[r2SCAN-D4//ωB97X-D3(BJ)] the gas-phase reaction CoCp2 + Si(OH)4 → Co(OSi(OH)3)Cp + CpH, second reactant: a molecular model of a silanol, in a model with no Si-H; surface modeled: silica (remark: not checked against measurements): 298 K reaction enthalpy = 108.2 kJ/mol
[r2SCAN+rVV10//PBE0-D3(BJ)] the gas-phase reaction AlH(CH3)2 → AlH(CH2) + CH4 (remark: not checked against measurements): ΔH_298K of reaction = 263.3 kJ/mol